Calculations on Li4Ba3Sn8 in #12 (relaxed using the r2SCAN functional, b the shortest axis and a the longest) with r²SCAN + spin-orbit coupling + Boltzmann transport with a constant mean free path (remark: not checked against measurements) yield a [ρ(B) − ρ(0)]/ρ(0) (orbital, B ⊥ J, mean of three axes, Bλ = 100 T nm) of 2.5 %, a [ρ(B) − ρ(0)]/ρ(0) (orbital, B ⊥ J, mean of three axes, Bλ = 1000 T nm) of 87 %, a longitudinal orbital MR (three-axis average, field × mean free path = 100 T nm) of 1.0 % and a longitudinal orbital MR (three-axis average, field × mean free path = 1000 T nm) of 21 %. With r²SCAN + spin-orbit coupling + Boltzmann transport with a constant mean free path, we obtain for BaPd2Bi2 in #11 (r2SCAN cell and atomic positions, with c > a > b) (remark: not checked against measurements; without dispersion, so weakly bound layers or chains may lie too far apart) a [ρ(B) − ρ(0)]/ρ(0) (orbital, B ⊥ J, mean of three axes, Bλ = 100 T nm) of 2.3 %, a [ρ(B) − ρ(0)]/ρ(0) (orbital, B ⊥ J, mean of three axes, Bλ = 1000 T nm) of 51 %, a longitudinal orbital MR (three-axis average, field × mean free path = 100 T nm) of 1.0 % and a longitudinal orbital MR (three-axis average, field × mean free path = 1000 T nm) of 15 %. Calculations on Pb2BiAuTe2S3 in Pmmn (r2SCAN structure, axes a < c < b) with PBEsol + Boltzmann transport with a constant mean free path (remark: not checked against measurements; without dispersion, so weakly bound layers or chains may lie too far apart) yield a [ρ(B) − ρ(0)]/ρ(0) (orbital, B ⊥ J, mean of three axes, Bλ = 100 T nm) of 1.7 %, a [ρ(B) − ρ(0)]/ρ(0) (orbital, B ⊥ J, mean of three axes, Bλ = 1000 T nm) of 69 %, a longitudinal orbital MR (three-axis average, field × mean free path = 100 T nm) of 0.36 % and a longitudinal orbital MR (three-axis average, field × mean free path = 1000 T nm) of 4.3 %. With HSE06 + Boltzmann transport with a constant mean free path, we obtain for pyrite-type rhodium diselenide (geometry optimized at the r²SCAN level) (remark: not checked against measurements) a [ρ(B) − ρ(0)]/ρ(0) (orbital, B ⊥ J, mean of three axes, Bλ = 100 T nm) of 2.2 %, a [ρ(B) − ρ(0)]/ρ(0) (orbital, B ⊥ J, mean of three axes, Bλ = 1000 T nm) of 38 %, a longitudinal orbital MR (three-axis average, field × mean free path = 100 T nm) of 1.0 % and a longitudinal orbital MR (three-axis average, field × mean free path = 1000 T nm) of 20 %.